{"compound": "CaPtAl", "space_group": "Pnma", "system": "(100) surface, 10.6 Å film", "method": "WC", "remark": "doubtful", "near-Fermi-level density of states (DOS, window half-width ≈ 0.2 eV) [states/eV per atom]": 0.575}